First-principles data

K2BaFeO4 (space group I-4, tetragonal) by r2SCAN+U => average QTAIM charge of K 0.83 e, average QTAIM charge of Ba 1.54 e, average QTAIM charge of Fe 1.76 e, average QTAIM charge of O -1.24 e